Formula  Method  Work of separation [J/m²]  Shortest distance across [Å]  Interface dipole [eV]
P63mc CdS(10-10) on C2/m CuNbO3(110)  r2SCAN+rVV10  0.708  2.38  0.0117